GGA-PBEsol gives Zn₄SeTeS₂ [Cm] (remark: doubtful) a static dielectric constant of 10.1.